Simulation summary

Sn2Pt2S3Se5 (space group Pm), sheet, 1 layer by rVV10 → mean nearest-neighbour distance 2.541 angstrom, vertical distance between the top and bottom atoms 3.341 angstrom, a-axis length 3.772 angstrom, b 12.96 angstrom
L10 FePt, (101) surface plane, slab thickness = 10.9 Å by PBEsol → mean nearest-neighbour distance 2.619 angstrom, geometric slab thickness excluding atomic radii 8.666 angstrom, separation of the closest pair of atoms 2.608 angstrom
iron aluminum fluoride FeAlF$_5$ (space group Immm), (100) surface plane, slab thickness = 3.6 Å by PBEsol → mean nearest-neighbour distance 1.789 angstrom, geometric slab thickness excluding atomic radii 2.332 angstrom, separation of the closest pair of atoms 1.680 angstrom
aluminum niobium oxide AlNbO$_4$ (space group P2$_1$), (100) surface plane, slab thickness = 14.6 Å by PBEsol → mean nearest-neighbour distance 1.877 angstrom, geometric slab thickness excluding atomic radii 14.11 angstrom, separation of the closest pair of atoms 1.788 angstrom